First-principles data

crystal  space group  method  remark  ΔEf [eV/atom]
InGaO3 (indium gallium oxide)  R-3, no. 148  DFT-PBE  -  -1.64
MnCoPb intermetallic  F-43m, no. 216  DFT-PBEsol  -  0.86
Sr2ZrHfO6 (strontium zirconium hafnium oxide)  Amm2, no. 38  DFT-PBE  -  -3.33
CO6SiSn  P2, no. 3  SevenNet-0+D3(BJ) (machine-learned potential)  -  -1.68
CoPt2NiAl4 intermetallic  Pm, no. 6  MS2  doubtful: it includes the strain energy of another functional's geometry  -0.73
A15 Mo3Al  Pm-3n  PET-OMat-S (machine-learned potential)  -  -0.21
AsGaNSc  P3m1, no. 156  DFT-r2SCAN  doubtful: it includes the strain energy of another functional's geometry  -1.04
Pb6S2SeTe3  P31m, no. 157  PET-OMat-S (machine-learned potential)  -  -0.36